CHCHCCHCH(ads) → CHCHCCHC(ads) + H(ads) on the Ni(111) surface; optB88-vdW//rev-vdW-DF2 (remark: not checked against measurements); surface reaction energy ΔE, each adsorbate in its own cell: 0.15 eV
gaseous GaH2(NiPr2), name: (diisopropylamido)dihydridogallium; ωB97M-V//ωB97X-D3(BJ) (remark: not checked against measurements); adiabatic IP: 7.42 eV
zinc at the coincidence interface joining Ru(0001) to β-Si₃N₄(0001), solute coverage 1 atom per 1.58 nm², 25:3 coincidence cell, 30° rotation, Si₃N₄ strained 2.6% and 2.6%; r2SCAN (remark: not checked against measurements; an idealized interface, with no sites tried inside the Si3N4; includes a transfer of charge that parted faces wouldn't have); free-surface segregation energy of a solute from a substitutional site in bulk Ru to the Si₃N₄ fracture surface (negative if bound): -0.70 eV
180° domain wall on the (100) plane in tetragonal PbTiO₃, held at its room-temperature lattice; r²SCAN+rVV10 (remark: not checked against measurements); calculated energy band gap (of a single domain, on the supercell's k-mesh): 2.03 eV; calculated energy band gap (with the walls, on the supercell's k-mesh): 2.10 eV; ΔE_v (relative to single domain): -0.05 eV; conduction-band edge shift relative to a single domain: 0.02 eV